Compound; Case; Functional; Remark; Lowest principal value of the static dielectric constant κ; Second-largest principal static dielectric constant; Largest principal static dielectric constant
rutile TiO2; (110) film strained 25% of the way to the lattice of IrO2, space group P42/mnm, the ideal rutile cell's axes a ≤ b, single domain at 0 K and fixed strain; LDA; "the same calculation in r2SCAN+rVV10 missed its lab check; functionals disagree on whether it's polar; undoped rutile TiO2 comes out much too soft"; 285; 296; 1430